Formula & Space group & Case & Theory & Remark & Surface formation energy [J m⁻²] \\
\hline
(11$\bar{2}$0)-oriented HfWN$_{2}$ surface & P$\bar{6}$m2, #187 & 8.8 Å film & r2SCAN meta-GGA & doubtful: it includes the strain energy of another functional's geometry & 2.65 \\
(001)-oriented CoNi$_{2}$Si$_{6}$ surface & Immm, #71 & 11.3 Å film & DFT (PBEsol) & - & 1.57 \\
(10$\bar{1}$0)-oriented Nb$_{2}$CO surface & R$\bar{3}$m, #166 & 3.7 Å film & DFT (PBE) & - & 1.88 \\
rock-salt ZnO & Fm-3m & (001) surface, 10.7 Å film & PET-OMAD-S (machine-learned potential) & - & 0.69 \\
TiTaRu2 & Fm-3m & (110) surface, 6.6 Å film & LDA (VWN) & doubtful: it includes the strain energy of another functional's geometry & 2.69 \\
HfNbC2 & R-3m & (11-20) surface, 4.8 Å film & SevenNet-0 (machine-learned potential) & - & 3.10 \\
(11$\bar{2}$0)-oriented InGaAlAs$_{3}$ surface & P3m1, #156 & 10.3 Å film & DFT (PBEsol) & - & 0.64 \\
(110)-oriented TiCoBi surface & F$\bar{4}$3m, #216 & 10.5 Å film & DFT-LDA & doubtful: it includes the strain energy of another functional's geometry & 1.79 \\